Simulation summary

Q: What does r2SCAN+rVV10 give for the reaction O-Hf(C5H5)(OH)2* + H2O → O-Hf(OH)3* + CpH (co-reactant's ligand exchange; following O-H* + HfCp(NMe2)3 → O-Hf(C5H5)(NMe2)2* + HNMe2 and then O-Hf(C5H5)(NMe2)2* + H2O → O-Hf(C5H5)(NMe2)(OH)* + HNMe2 and then O-Hf(C5H5)(NMe2)(OH)* + H2O → O-Hf(C5H5)(OH)2* + HNMe2; the grafted Hf is bonded to one O of the surface) on α-cristobalite SiO2(101) with 4.9 Q3 silanols (single Si-OH) per nm² (in-plane supercell area 1.63 nm²)?
A: The length of the newly formed Hf-O bond in the product is 1.91 Å.

Task: estimate the LAK on r2SCAN geometries result for an O atom (bonded to 4 Zn; 2.63 Å from the defect) at an O vacancy holding one H (charge -1; as H on metal; the missing O was bonded to 1 In and 2 Ga; nearest metals Ga at 1.6 Å, Ga at 1.8 Å, In at 2.3 Å, Zn at 3.2 Å and Zn at 3.2 Å) in a-InGaZnO4 at a low density of 4.75 g/cm³ (remark: such values missed their lab check; a learned potential made the glass; metals trap two of the electrons, and in HSE06 such forms are almost never as stable as charge +1).
Answer: ¹⁷O quadrupolar coupling constant C_Q 2.72 MHz

Q: What does transition-state theory on r2SCAN+rVV10 give for the reaction La-O + H2O → La-OH + H-O of one molecule with one La-O bond in non-crystalline LaAlO3 (single typical site, bond length 2.5 Å, first shell of target La: 8 O, of leaving O: 1 Al and 3 La, angles to the bond at O: 92°, 98°, 104°) (remark: not checked against measurements; a learned potential made the glass; other bonds change too; the search is unsure in glasses with a metal; includes the molecule's move from another atom, where it may react more easily; rough, as the saddle's unstable mode wasn't resolved; the attacked bond doesn't fully break; a higher saddle may lie on the way; no tunnelling or back reaction)?
A: The log₁₀ of the elementary-step rate constant in s⁻¹ once the molecule has reached the bond, at 400 °C is 6.1 and the log₁₀ of the elementary-step rate constant in s⁻¹ once the molecule has reached the bond, at 900 °C is 8.9.

Task: estimate the DFT (r2SCAN) result for an I_i center in elemental rhodium (Fm-3m) (I at its preferred site, with 6 Rh in its coordination shell) (remark: rough, from a coarse k-mesh).
Answer: relaxation volume ΔV_rel 35.2 Å^3

Q: What does hybrid DFT (HSE06) give for a F_O-H_i pair in baddeleyite-type hafnium(IV) oxide (at the O site with 4 Hf neighbors (average distance 2.20 Å), spin moment 1 μB in the -1 charge state and 0 μB in the -2 charge state, with the -1 charge state in a metastable structure) (remark: it has rearranged away from the named sites; one charge is never the lowest (negative U); the host also self-traps holes; such values missed their lab check)?
A: The full width at half maximum of the emission band at 0 K for hole capture at charge -2 is 0.49 eV.

Q: What does ωB97M-V//ωB97X-D3(BJ) give for the electron-induced heterolytic cleavage PH2I → PH2⁺ + I⁻ in the gas phase (remark: not checked against measurements)?
A: The 0 K thermochemical limit for the reaction is 8.85 eV.

Q: What does HSE06 on r2SCAN geometries (VASP) give for He interstitial at the (111) intrinsic stacking fault in carborundum (F-43m) (charge q = 0, vs. its ground-state bulk site) (remark: not checked against measurements)?
A: The E_site (1.4 Å from the fault midplane toward the anion face, neighbors: 3 Si + 3 C) is -0.569 eV.

Task: estimate the RPBE result for NiAl (CsCl prototype), Σ5 (310)[001] symmetric tilt GB, Ti on Ni site (0.78 nm² per solute atom) (remark: not checked against measurements).
Answer: E_seg,min (from a substitutional site in bulk NiAl, negative if bound) -1.42 eV

Q: What does DFT (r2SCAN) give for CaF2 (Fm-3m) (fluorite-type structure, in tension along [100], other stresses relaxed) (remark: past the first instability in r2SCAN)?
A: The bond length d of the most stretched F–F pair at a tensile strain of 42.5% is 3.872 Å, the bond length d of the most stretched F–F pair at a tensile strain of 45% is 3.940 Å, the bond length d of the most stretched F–F pair at a tensile strain of 47.5% is 4.008 Å, the bond length d of the most stretched F–F pair at a tensile strain of 50% is 4.076 Å, the bond length d of the most stretched F–F pair at a tensile strain of 52.5% is 4.144 Å and the bond length d of the most stretched F–F pair at a tensile strain of 55% is 4.212 Å.

Q: What does ωB97M-V//r2SCAN+rVV10 give for the reaction Al* + 3 F* + 3 Ga(NMe2)3(g) → Al vacancy + Al(NMe2)3(g) + 3 GaF(NMe2)2(g) at a top Al atom (originally bonded to 4 F and 2 O) on non-crystalline AlOF (rebuilt surface geometry, in-plane cell area 1.39 nm²) (remark: r2SCAN+rVV10 missed its lab check on which materials etch; one site of one small amorphous model)?
A: The overall reaction energy, normalized per atom removed is 6.38 eV.

Task: estimate the r2SCAN+rVV10 result for a C atom (bonded to 3 C and La; one of 3 alike) of gaseous tris(isopropylcyclopentadienyl)lanthanum (La(iPrCp)3) (free gas-phase molecule).
Answer: shortest C-C bond distance 1.41 Å, longest C-C bond distance 1.51 Å and C–La bond length 2.84 Å

Q: What does rev-vdW-DF2 give for adsorbed CH3C(CH)C(CH2)CH2 on Al-terminated RuAl(100)?
A: The Bader charge on the adsorbate (net) is -1.65 e, the change in work function due to adsorption of one adsorbate per 1.07 nm² is 0.12 eV and the ω_max of the adsorbate (harmonic) is 3077 cm-1.